Simulation summary

The (11-20) face of zirconium tungsten nitride (ZrWN$_2$) (P-6m2, #187) (5.5 Å film) was studied in DFT (PBE), where its WF equals 3.18 eV.
SiGe5N8 (Pm) was studied in DFT (PBE), where its mean nearest-neighbour (NN) distance of silicon for a coordination number of 4 equals 1.774 Å and its mean nearest-neighbour (NN) distance of germanium for a coordination number of 4 equals 1.852 Å.
Within DFT (r2SCAN), a neutral Se antisite on the Ge site in a sheet of GeSb$_2$Se$_4$ (28-atom cell, from the pure elements) (remark: doubtful: it includes the strain energy of another functional's geometry) is found to have a defect formation energy of 1.08 eV.
zirconium titanium platinum silicide (Zr$_2$TiPtSi$_4$) (Pm, #6) was studied in PET-OMat-S (machine-learned potential), where its bulk modulus B$_0$ equals 141 GPa.